r2SCAN+rVV10 gives GaN(0001) (0.75 ML OH and 0.25 ML H2O filling the Ga top sites) + 7.6 HCl adsorbed per nm² (periodic surface cell, 1.05 nm² in area) (remark: a rebuilt layer, which a real surface needn't reach; the polar slab has an unscreened field; the starting surface has a lower form) a mean Bader charge after the modification (surface Ga bonded to 1 Cl of the added atoms) of 1.69 e, a mean length of the intact back bonds to N before the modification (surface Ga bonded to 1 Cl of the added atoms) of 1.938 Å and a mean length of the intact back bonds to N after the modification (surface Ga bonded to 1 Cl of the added atoms) of 1.947 Å.
r2SCAN+rVV10 predicts that a rearranged form of amorphous SiO2 with free OH, after adsorbing 0.7 HF per nm² (1.45 nm² cell) (remark: a rebuilt layer, which a real surface needn't reach; one patch of a glass that a learned potential made) has a mean Bader charge after the modification (surface O bonded to 1 H of the added atoms) of -1.48 e.